According to GGA-PBE, Zn2SSe [P-4m2] (+0.75% biaxial strain in the (110) plane) has a strain normal to the (110) plane of -0.861 %. At the GGA-PBEsol level, Ba3Si4 [P42/mnm] (+0.75% biaxial strain in the (110) plane) shows a strain normal to the (110) plane of -0.597 %. At the r²SCAN level, AgIn [P4/mmm] (+2% biaxial strain in the (110) plane) shows a strain normal to the (110) plane of -2.208 %. At the GGA-PBEsol level, BaMnAu2 [P4/mmm] (+0.5% biaxial strain in the (110) plane) shows a strain normal to the (110) plane of -0.409 %. At the GGA-PBEsol level, RhPt [P4/mmm] (+0.8% biaxial strain in the (110) plane) shows a strain normal to the (110) plane of -0.890 %. At the GGA-PBE level, Hf4Co7Ge6 [Im-3m] (-1.5% biaxial strain in the (110) plane) (remark: doubtful) shows a strain normal to the (110) plane of 1.001 %. At the GGA-PBEsol level, BaSrHf2O6 [P4/mmm] (+0.5% biaxial strain in the (110) plane) shows a strain normal to the (110) plane of -0.336 %. According to GGA-PBEsol, ordered HgS0.5Te0.25Se0.25 [P-4m2] (+1.2% biaxial strain in the (110) plane) has a strain normal to the (110) plane of -1.821 %. At the GGA-PBEsol level, CuNi4GaSe8 [F-43m] (-1.5% biaxial strain in the (110) plane) (remark: doubtful) shows a strain normal to the (110) plane of 1.587 %. At the GGA-PBEsol level, TiVO4 [I-4m2] (+2.4% biaxial strain in the (110) plane) shows a strain normal to the (110) plane of -2.522 %. According to GGA-PBEsol, Nd2NiO4 [I4/mmm] (+1% biaxial strain in the (110) plane) has a strain normal to the (110) plane of -0.589 %. According to GGA-PBEsol, LaNiBN [P4/nmm] (+1.6% biaxial strain in the (110) plane) has a strain normal to the (110) plane of -1.113 %. According to GGA-PBE, Na2NiCoAs2 [P-4m2] (-1.5% biaxial strain in the (110) plane) has a strain normal to the (110) plane of 0.855 %. According to GGA-PBE, t-zirconia (+3% biaxial strain in the (110) plane) has a strain normal to the (110) plane of -1.252 %. According to LDA, ZrGeO4 [I-4m2] (+4.5% biaxial strain in the (110) plane) has a strain normal to the (110) plane of -5.233 %. At the GGA-PBEsol level, Li2FeNiO4 [I-4m2] (+0.8% biaxial strain in the (110) plane) shows a strain normal to the (110) plane of -0.413 %. At the GGA-PBE level, lutetium nickel borocarbide [I4/mmm] (+1% biaxial strain in the (110) plane) shows a strain normal to the (110) plane of -0.564 %. At the GGA-PBEsol level, CaCoNiAs2 [I-4m2] (-1% biaxial strain in the (110) plane) shows a strain normal to the (110) plane of 1.403 %. According to GGA-PBEsol, La2NiZnSb4 [P-4m2] (-0.8% biaxial strain in the (110) plane) has a strain normal to the (110) plane of 0.644 %. According to r²SCAN, YTaAg3Ga3 [P-4m2] (+1.5% biaxial strain in the (110) plane) has a strain normal to the (110) plane of -1.381 %. According to GGA-PBE, ordered BaZr0.5Ti0.5O3 [P4mm] (+1.5% biaxial strain in the (110) plane) has a strain normal to the (110) plane of -0.923 %. According to GGA-PBEsol, bismuth oxyselenide [I4/mmm] (+2.4% biaxial strain in the (110) plane) has a strain normal to the (110) plane of -1.329 %. According to GGA-PBEsol, NaLaSn2O6 [I-42m] (-1% biaxial strain in the (110) plane) has a strain normal to the (110) plane of 0.740 %. At the GGA-PBE level, TaVTe8 [P422] (+3.6% biaxial strain in the (110) plane) shows a strain normal to the (110) plane of -1.315 %.